Simulation summary

rhombohedral Ga₄AlP₂Bi₃ [R3m, No. 160]
functional: r2SCAN meta-GGA
density: 6.123 g/cm³
mean distance to the nearest neighbour: 2.516 Å
lattice constant a: 4.229 Å
lattice constant c: 52.25 Å
mean distance from the Bi site to its 4 nearest neighbours: 2.680 Å

hexagonal Zr₃Rh₂NiGa₃ [P6̄2m, No. 189]
functional: r2SCAN meta-GGA
density: 8.381 g/cm³
mean distance to the nearest neighbour: 2.623 Å
lattice constant a: 7.150 Å
lattice constant c: 3.344 Å
mean distance from the Rh site to its 9 nearest neighbours: 2.739 Å

Ge5SSe4 [C2/m]
functional: r2SCAN meta-GGA
density: 5.449 g/cm³
mean distance to the nearest neighbour: 2.760 Å
lattice constant a: 13.07 Å
lattice constant b: 3.945 Å
lattice constant c: 9.656 Å
β of the conventional cell: 119.5 °

tetragonal lead(II) tungstate, initial structure: C2/c
functional: r2SCAN meta-GGA
density: 8.363 g/cm³
mean distance to the nearest neighbour: 1.925 Å
lattice constant a: 5.481 Å
lattice constant c: 12.03 Å
shortest distance from W to another atom: 1.787 Å
experiment: density = 8.2 g/cm³ (single crystal), a = 5.46, c = 12.05 Å (stolzite)

cubic LaYCd₂ [Fm3̄m, No. 225]
functional: r2SCAN meta-GGA
density: 6.607 g/cm³
mean distance to the nearest neighbour: 3.331 Å
lattice constant a: 7.692 Å
mean distance from the Cd site to its 8 nearest neighbours: 3.331 Å

tetragonal Cu₂TlBSe₄ [I4̄, No. 82]
functional: DFT (PBEsol)
density: 6.615 g/cm³
mean distance to the nearest neighbour: 2.240 Å
lattice constant a: 5.482 Å
lattice constant c: 11.00 Å
mean distance from B to its 4 nearest neighbours: 2.086 Å
mean distance from Tl to its 4 nearest neighbours: 2.669 Å

orthorhombic V₆Cr₃Mo [Amm2, No. 38]
functional: r2SCAN meta-GGA
density: 7.226 g/cm³
mean distance to the nearest neighbour: 2.521 Å
lattice constant a: 4.167 Å
lattice constant b: 4.175 Å
lattice constant c: 14.73 Å
mean distance from Cr to its 8 nearest neighbours: 2.534 Å

rock-salt PbSe [Fm-3m], +0.5% biaxial strain in the (110) plane
functional: r2SCAN+rVV10
density: 8.159 g/cm³
mean distance to the nearest neighbour: 3.072 Å
shortest distance from Pb to its first shell of neighbours: 3.072 Å
longest distance from Pb to its first shell of neighbours: 3.085 Å
strain normal to the (110) plane: -0.370 %
experiment: unstrained PbSe (cubic, Fm-3m): density = 8.15 g/cm³